K2PtC2 in P-3m1 (at 600 K) was studied in r2SCAN, where its median phonon group velocity (heat-carrying modes, minimum-κ direction) equals 1.3 km s⁻¹ and its κ-weighted median phonon lifetime for transport along the least conductive direction equals 6.6 ps.
ScSb3Te6 in R-3m (absolute temperature 300 K) was studied in r2SCAN+rVV10, where its median phonon group velocity (heat-carrying modes, minimum-κ direction) equals 1.2 km s⁻¹ and its κ-weighted median phonon lifetime for transport along the least conductive direction equals 68 ps.